Calculated properties

r²SCAN+rVV10 gives a C atom (bonded to 2 H and C, and to Hf of the surface; one of 2 alike) of intact adsorbed C2H4 on bare monoclinic HfO2(-111) (coverage 0.76 per nm²) a bond length C-H of 1.09 Å, a bond length C-C of 1.33 Å, a bond length C-Hf (to the surface) of 2.90 Å and a height above the adsorbate-free surface's top heavy atom of 1.6 Å.
r²SCAN+rVV10 gives a C atom (in C2H6In; bonded to 3 H and In; one of 2 alike) of the adsorbed product of the step InMe3 → InMe2* + Me* on pristine ruthenium (0001) substrate (θ = 0.99 nm⁻²) (remark: the product may have lower forms) a bond length C-H of 1.09 Å, a bond length C-In of 2.19 Å and a height above the adsorbate-free surface's top heavy atom of 3.6 Å.
r²SCAN+rVV10 predicts that a C atom (in C12H14Hf; bonded to 3 H and C; one of 2 alike) of the adsorbed product of the step O-Hf(MeCp)2(OMe)* + H → O-Hf(MeCp)2* + MeOH (earlier: Hf(MeCp)2Me(OMe) binds at O-H and loses Me as CH4) on α-cristobalite SiO2(101) with 4.9 single silanols per nm² (coverage 0.61 per nm²) (remark: the product may have lower forms) has a bond length C-H of 1.09 Å, a bond length C-C of 1.50 Å and a height above the adsorbate-free surface's top heavy atom of 1.6 Å.
r²SCAN+rVV10 gives a C atom (bonded to H and 2 O) of intact adsorbed HCOOH on bare α-Al2O3(0001) (coverage 0.73 per nm²) (remark: at best metastable, as a reacted form is lower) a bond length C-H of 1.09 Å, a shortest bond length C-O of 1.23 Å, a longest bond length C-O of 1.31 Å and a height above the adsorbate-free surface's top heavy atom of 2.5 Å.
r²SCAN+rVV10 gives a C atom (bonded to 3 H and C) of intact adsorbed EtSH on pristine β-Si3N4(0001) (θ = 0.67 nm⁻²) (remark: the surface is metastable, as it has a lower form; at best metastable, as a reacted form is lower) a bond length C-H of 1.09 Å, a bond length C-C of 1.51 Å and a height above the adsorbate-free surface's top heavy atom of 3.0 Å.
r²SCAN+rVV10 gives a C atom (bonded to 3 H and C; 3.7 Å above the adsorbate-free surface's top heavy atom) of intact adsorbed Ru(EtCp)2 on Ir(111), with a quarter layer of O in fcc hollows (2×2) (coverage 0.98 per nm²) (remark: partly dissociated, with a bond stretched by over 18%) a bond length C-H of 1.09 Å and a bond length C-C of 1.53 Å.
r²SCAN+rVV10 predicts that a C atom (in CHO2; bonded to H and 2 O) of reacted HCOOH (split into CHO2 (on Si) and H (on Si)) on clean Si(100)-p(2×2) surface with asymmetric dimers (θ = 0.85 nm⁻²) (remark: other products may be lower) has a bond length C-H of 1.10 Å, a shortest bond length C-O of 1.20 Å, a longest bond length C-O of 1.33 Å and a height above the adsorbate-free surface's top heavy atom of 2.2 Å.
r²SCAN+rVV10 predicts that a C atom (bonded to H, 2 C and Mo; one of 6 alike) of intact adsorbed Mo(C6H6)2 on pristine molybdenum (110) substrate (θ = 0.89 nm⁻²) (remark: partly dissociated, with a bond stretched by over 18%; at best metastable, as a reacted form is lower) has a bond length C-H of 1.08 Å, a shortest bond length C-C of 1.41 Å, a longest bond length C-C of 1.43 Å, a bond length C-Mo of 2.28 Å and a height above the adsorbate-free surface's top heavy atom of 3.8 Å.
r²SCAN+rVV10 gives a C atom (bonded to 2 H, C and Ga) of intact adsorbed GaEt3 on clean TiN(100) (θ = 0.86 nm⁻²) a bond length C-H of 1.10 Å, a bond length C-C of 1.53 Å, a bond length C-Ga of 2.00 Å and a height above the adsorbate-free surface's top heavy atom of 3.0 Å.